{"compound": "GdCuGe", "space_group": "P6₃/mmc, No. 194", "method": "PET-OMat-S (machine-learned potential)", "frequency of the lowest Γ-point optical mode (negative values denote imaginary frequencies) [cm^-1]": -42.05}